Si dangling bond (backed by two O and one Si) with P in place of the Si near the interface of SiO2 on Si(001) (model 2), depth in a-SiO2 = 0.9 Å, relative to interface 1 by HISS (remark: one site in one model; shallow levels aren't counted) -> stable charge across the gap of Si 0.00 e
Si dangling bond (backed by two Si and one O) with As in place of the Si near the interface of HfO2/SiO2 on Si(001), in the silicon layer, 0.5 Å away from interface 4 with SiO2, bottom (001) face by HISS (remark: one site in one model; shallow levels aren't counted) -> stable charge across the gap of Si 0.00 e